Computed values

crystal, symmetry, system, method, remark, result
Pd4Se, "P-421c, No. 114", -, MS0, -, density of states within about 0.4 eV of the Fermi level 0.536 states/eV per atom
Al3AgTi2, "P3m1, No. 156", -, DFT (PBEsol), -, calculated band gap 0.0 eV
AlNiHf, "P-62m, No. 189", "iron on the nickel site (6-fold site), 1 in 9", MGGAC, -, density of states within about 0.4 eV of the Fermi level 0.473 states/eV per atom
Co4FeMn5 (110), "P4/mmm, No. 123", 7.9 Å film, DFT (PBEsol), doubtful, work function 4.8 eV
β-mercuric sulfide, "F-43m, No. 216", "germanium on the mercury site, 1 in 16", vdW-DF3-opt2, -, substitution energy 0.4 eV
Pd2Sr2Ba (110), "Cmc21, No. 36", 13.2 Å film, DFT (PBEsol), -, density of states within about 0.2 eV of the Fermi level 0.505 states/eV per atom
KTe, P63/mmc, "I substituting for Te, 1 in 16", DFT (PBEsol), -, calculated widest gap near the Fermi level 0.661 eV; calculated gap between filled and empty levels 0.000 eV
Pb4SnSSe4, C2/m, "(110) surface, 8.1 Å film", hybrid DFT (HSE06), -, ionization potential 5.0 eV
Ga5Mn2, -, "(100)-oriented film, about 9 Å thick, with Sn for the outermost Ga", PBEsol+DMFT, -, largest lasting moment of a d shell in the paramagnet 2.915 μB; largest instantaneous moment of a d shell 3.209 μB
Hf2TiPd4As4, P1, "neutral Pd-on-Hf antisite (15-fold site), 33-atom cell, from the pure elements", DFT (r2SCAN), -, formation energy 2.4 eV
YScZnIn, P42/mmc, -, hybrid DFT (HSE06), -, bulk modulus 67 GPa
Pd5Pt (11-20), "P-6m2, No. 187", 4.1 Å film, DFT (r2SCAN), -, work function 4.7 eV
Mg3V2O8, R-3m, -, PET-OMat-S (machine-learned potential), -, volume 12 Å³/atom
Zn3HgSeTe3, "P3m1, No. 156", "iodine on the tellurium site (next to 1 Hg and 3 Zn), 1 in 12", hybrid DFT (HSE06), -, substitution energy 1.2 eV
SrAg2In5, -, "(010) film, about 12 Å thick (on the ordered crystal's own axes), with Tl for the outermost In", hybrid DFT (HSE06), doubtful, density of states within about 0.2 eV of the Fermi level 0.384 states/eV per atom
PdHf2Si2, "Immm, No. 71", "arsenic on the silicon site, 1 in 16", DFT (r2SCAN), -, density of states within about 0.4 eV of the Fermi level 0.477 states/eV per atom